{"formula": "tetragonal Mg2PdBi", "sg": "No. 123", "case": "lithium incorporated on the magnesium sublattice (Li_Mg), 1 in 16", "xc": "DFT-r2SCAN", "ΔE_sub [eV]": -0.1}
{"formula": "tetragonal Nb4O5", "sg": "No. 137", "case": "bismuth incorporated on the niobium sublattice (Bi_Nb), 1 in 16", "xc": "AM05", "remark": "doubtful: it includes the strain energy of another functional's geometry", "ΔE_sub [eV]": 4.8}
{"formula": "rhombohedral Y2CrFe", "sg": "No. 160", "case": "vanadium incorporated on the chromium sublattice, 1 in 7", "xc": "DFT-r2SCAN", "ΔE_sub [eV]": -0.2}
{"formula": "monoclinic Ag2Al2STe3", "sg": "No. 5", "case": "oxygen incorporated on the sulfur sublattice (O_S), 1 in 4", "xc": "r²SCAN+D3(BJ)", "ΔE_sub [eV]": -1.7}